Computed values

Compound, Space group, Case, Functional, Result
orthorhombic YF3, Pnma, "(010) surface, ending in F over YF", r2SCAN, "surface relaxation Δz of the outer F atoms (relative to the slab center, outward positive) -0.02 Å"
NdPd2Si2, "I4/mmm, tetragonal", "(103) slab, Pd-terminated, with Si beneath", r2SCAN, "surface relaxation Δz of the outer Pd atoms (relative to the slab center, outward positive) -0.27 Å"
Ti2VO6, "P4_2/mnm, tetragonal", "(101) slab, terminated by half a layer of V, with O beneath", r²SCAN+U, "surface relaxation Δz of the outer V atoms (relative to the slab center, outward positive) -0.35 Å"
Cr2Te4O11, "P2_1/c, monoclinic", "(001) slab, O-terminated, with O and Te beneath", r²SCAN+U, "surface relaxation Δz of the outer O atoms (relative to the slab center, outward positive) -0.37 Å"
C12H12Cl4Cu2N6, "C2/c, monoclinic", "(11-1) slab, terminated by H (out of 3 H), with 2 H (out of 3 H) and 2 H beneath", r²SCAN+rVV10, "surface relaxation Δz of the outer H atoms (relative to the slab center, outward positive) -0.38 Å"
YCrWO6, Pna21, "(210) surface, ending in O (out of 7 O) over 3 O, O, YW, Cr, CrW, 6 O (out of 7 O) and O", r²SCAN+U, "surface relaxation Δz of the outer O atoms (relative to the slab center, outward positive) 0.16 Å"
β-RbMnCl3·2H2O, -, "(021) slab, terminated by Cl0.5H (out of ClH), with half a layer of RbMnClH2O2, 0.5 Cl (out of ClH) and ClH beneath", r²SCAN+U, "surface relaxation Δz of the outer Cl atoms (relative to the slab center, outward positive) -0.06 Å"
Fe5Si2B, "I4/mcm, tetragonal", "(110) slab, terminated by half a layer of Fe2Si2, with 2 Fe beneath", r2SCAN, "surface relaxation Δz of the outer Si atoms (relative to the slab center, outward positive) 0.03 Å; surface relaxation Δz of the outer Fe atoms (relative to the slab center, outward positive) -0.42 Å"
LaCo2Ge2, "I4/mmm, tetragonal", "(001) slab, terminated by half a layer of La, with Ge beneath", r2SCAN, "surface relaxation Δz of the outer La atoms (relative to the slab center, outward positive) -0.35 Å"
Sr2InIrO6 double perovskite, -, "(011) slab, terminated by half a layer of In, with O beneath", r2SCAN, "surface relaxation Δz of the outer In atoms (relative to the slab center, outward positive) 0.07 Å"
Sr6Ge5N2, "Pmmn, orthorhombic", "(001) slab, terminated by 2 Sr, with 2 Ge beneath", r2SCAN, "surface relaxation Δz of the outer Sr atoms (relative to the slab center, outward positive) 0.01 Å"
LaErS3, P21/m, "(10-3) surface, ending in S over Er, ErS, LaS and S", r2SCAN, "surface relaxation Δz of the outer S atoms (relative to the slab center, outward positive) -0.07 Å"
C8H10Cl2MnN4O2, "C2/c, monoclinic", "(100) slab, H-terminated, with C beneath", r²SCAN+rVV10, "surface relaxation Δz of the outer H atoms (relative to the slab center, outward positive) -0.12 Å"
In2Se3 (indium(III) selenide), "Cc, monoclinic", "(010) slab, In-terminated, with Se beneath", r²SCAN+rVV10, "surface relaxation Δz of the outer In atoms (relative to the slab center, outward positive) -1.63 Å"
Cu2HgSiS4, Pmn21, "(110) surface, ending in HgS over CuS", r2SCAN, "surface relaxation Δz of the outer S atoms (relative to the slab center, outward positive) 0.06 Å; surface relaxation Δz of the outer Hg atoms (relative to the slab center, outward positive) -0.48 Å"
Al2Ge2O7, "C2/c, monoclinic", "(001) slab, Al-terminated, with 2 O beneath", r2SCAN, "surface relaxation Δz of the outer Al atoms (relative to the slab center, outward positive) -0.72 Å"
MnB4O7, Cmcm, "(110) surface, ending in B over O", r²SCAN+U, "surface relaxation Δz of the outer B atoms (relative to the slab center, outward positive) -0.36 Å"
HoNiAl2, Cmcm, "(100) surface, ending in HoNiAl2 over HoNiAl2", r2SCAN, "surface relaxation Δz of the outer Ho atoms (relative to the slab center, outward positive) -0.05 Å; surface relaxation Δz of the outer Ni atoms (relative to the slab center, outward positive) -0.07 Å; surface relaxation Δz of the outer Al atoms (relative to the slab center, outward positive) 0.02 Å"
ordered GaSb0.5P0.5, "I-42d, tetragonal", "(101) slab, terminated by half a layer of Ga, with Sb beneath", r2SCAN, "surface relaxation Δz of the outer Ga atoms (relative to the slab center, outward positive) -0.72 Å"
TiBr2 (titanium dibromide), "P-3m1, trigonal", "(10-11) slab, Br-terminated, with Ti beneath", r²SCAN+U+rVV10, "surface relaxation Δz of the outer Br atoms (relative to the slab center, outward positive) 0.05 Å"
CsNH2SO3 (cesium sulfamate), "P2_1/c, monoclinic", "(100) slab, H-terminated, with O beneath", r2SCAN, "surface relaxation Δz of the outer H atoms (relative to the slab center, outward positive) 0.15 Å"
Ba3In2P4, "C2/c, monoclinic", "(101) slab, In-terminated, with P beneath", r²SCAN+rVV10, "surface relaxation Δz of the outer In atoms (relative to the slab center, outward positive) -0.72 Å"
CuMn(PO4)2, "P2_1/m, monoclinic", "(010) slab, O-terminated, with O, CuMnP2O4 and 2 O beneath", r2SCAN, "surface relaxation Δz of the outer O atoms (relative to the slab center, outward positive) -0.24 Å"
LaSiAs3, "Pna2_1, orthorhombic", "(010) slab, As-terminated, with Si2As beneath", r2SCAN, "surface relaxation Δz of the outer As atoms (relative to the slab center, outward positive) 0.18 Å"
K2PO3F (potassium monofluorophosphate), "Pnma, orthorhombic", "(101) slab, F-terminated, with F beneath", r2SCAN, "surface relaxation Δz of the outer F atoms (relative to the slab center, outward positive) -0.08 Å"
SrPd2As2, "I4/mmm, tetragonal", "(101) slab, terminated by half a layer of Sr, with Pd beneath", r2SCAN, "surface relaxation Δz of the outer Sr atoms (relative to the slab center, outward positive) -0.27 Å"
Ca2MgSb2, "Cmc2_1, orthorhombic", "(010) slab, Ca-terminated, with Sb beneath", r²SCAN+rVV10, "surface relaxation Δz of the outer Ca atoms (relative to the slab center, outward positive) -0.29 Å"
Sr2Zr7O16, "R-3, rhombohedral", "(0001) slab, terminated by 3 O, with 3 Zr beneath", r2SCAN, "surface relaxation Δz of the outer O atoms (relative to the slab center, outward positive) 0.04 Å"
LuTa3O9, "P2_1/m, monoclinic", "(10-2) slab, terminated by 2 O, with 2 O and O beneath", r2SCAN, "surface relaxation Δz of the outer O atoms (relative to the slab center, outward positive) -0.07 Å"
ThSiSe, "I4/mmm, tetragonal", "(101) slab, terminated by half a layer of Si, with Se beneath", r2SCAN, "surface relaxation Δz of the outer Si atoms (relative to the slab center, outward positive) -0.32 Å"
La5Sn3, "P6_3/mcm, hexagonal", "(10-10) slab, Sn-terminated, with La beneath", r2SCAN, "surface relaxation Δz of the outer Sn atoms (relative to the slab center, outward positive) -0.10 Å"
BaCu6As2, "P4/mmm, tetragonal", "(001) slab, terminated by half a layer of Ba, with As beneath", r2SCAN, "surface relaxation Δz of the outer Ba atoms (relative to the slab center, outward positive) -0.52 Å"